- La2CsI7 in Cmmm: r2SCAN+rVV10 density 4.29 g/cm³, energy above competing phases 81 meV/atom, cohesive energy 3.64 eV/atom
- IrNiZr in P63/mmc, Va_Ni^{0} defect: r2SCAN change of the net moment by a vacancy 0.00 μB